Calculated properties

hexafluorobutadiene adsorbed on bare rutile SnO2(110) (coverage 0.78 per nm², intact) was studied in r²SCAN+rVV10 (remark: electrons probably enter the slab's conduction band, so it's sensitive to the cell and method; a lower structure may have been missed), where its shortest bond from adsorbate C to surface O equals 1.36 Å, its largest change in C-C bond length on adsorption equals 0.185 Å and its largest change in C-F bond length on adsorption equals 0.076 Å.